Calculated properties

interstitial H near the interfaces of SiO2 on 4H-SiC(0001) and (000-1), 4.6 Å into the 4H-SiC from interface 1, the Si face, (0001), of 4H-SiC against SiO2, bonded to 1 C + 1 Si at charge +1, bonded to 3 Si at charge -1 | TASK (remark: one site in one model; a metastable level in HSE06; its depth differs with its charge; the same calculation in HSE06 missed its lab check) | thermodynamic charge-state transition energy (0/-1) measured from the valence band top of 4H-SiC 0.91 eV